| formula | symmetry | system | method | remark | result |
|---|---|---|---|---|---|
| InGaAsSb | Pm | - | DFT (PBEsol) | - | volume 28.4 Å³ per atom |
| EuBi3 | P4/mmm | -1.5% biaxial strain in the (001) plane | DFT (PBEsol) | - | volume 29.6 Å³ per atom |
| PbCdI4 | P3m1 | - | DFT-LDA | - | mean electron mass 0.49 electron masses |
| YInAlN3 | C2/m | - | DFT (PBEsol) | - | volume 12.0 Å³ per atom |
| Ga2PAs | Cm | - | r2SCAN meta-GGA | - | energy of formation -0.49 eV per atom |
| Zn3SSeTe | P3m1 | - | Stillinger-Weber (force field) | - | elastic constant C44 29.61 GPa; Poisson's ratio (Hill average) 0.324; longitudinal speed of sound in a polycrystal 5.269 km/s; transverse speed of sound in a polycrystal 2.691 km/s; elastic Debye temperature 311.6 K |
| ZnCdSi | Fmmm | - | DFT (PBEsol) | - | energy of formation 0.29 eV per atom |
| In2Ga2AlAs5 | R3m | R3m order with 14% unlike pairs | r2SCAN meta-GGA | - | energy relative to the R3m order with 43% unlike pairs -0.757 meV/atom |
| CaBi2Pb | P4/mmm | +1% uniaxial strain along [100], other dimensions held | WC | - | density of states within about 0.2 eV of the Fermi level 0.585 states/eV per atom; mean Fermi velocity 6.792 10⁵ m/s |
| SbAlAs2 | P3m1 | - | HSE03 | - | calculated band gap 0.00 eV |
| Zn2HfZrO6 | P4/mmm | - | SevenNet-l3i5 (machine-learned potential) | - | energy of formation -1.95 eV per atom |
| Ni5Mg4Ga | P4/m | - | PET-OMat-S (machine-learned potential) | - | bulk modulus 96 GPa |
| AsSbSTe2 | - | sheet, +1.6% biaxial strain in its plane | r²SCAN+D3(BJ) | doubtful | ionization potential 5.94 eV |
| CsSrI3 | Pm-3m | - | B3PW91 | - | calculated smallest direct gap 5.187 eV |
| Hg3Zn3Ga2 | Amm2 | - | DFT-LDA | - | calculated band gap 0.00 eV |
| GaAlP2 | R3m | - | SevenNet-0 (machine-learned potential) | - | lowest optical phonon at the zone centre (negative if imaginary) 90.87 cm⁻¹ |